Computed values

- SRO in I4/mcm, (110)-plane biaxial strain: +1.5%, cell clamped out of plane: MACE-MPA-0 (machine-learned potential) elastic strain energy 6.469 meV/atom, half-trace of the in-plane stress tensor (compression negative) 5.309 GPa
- PtNi3AuZn3 in P-4m2: PET-OMat-S (machine-learned potential) formation energy from the elements -0.22 eV per atom
- titanium orthosilicate in P2_1/c: SevenNet-l3i5 (machine-learned potential) formation energy from the elements -2.75 eV per atom
- HfTi5N6 in P-1: r²SCAN formation energy from the elements -1.93 eV per atom